- otherwise H-terminated 4H-SiC(000-1) with bilayer steps, reaction SiH3CH3(g) → SiH2CH3* + H* (dissociative adsorption) at two neighbouring atoms of a step's edge (bare Si and bare Si), slab model with a 2.62 nm² lateral cell: r2SCAN+rVV10 (remark: its electronic state is in doubt) QTAIM (Bader) charge of the reacting H atom at the transition state -0.69 e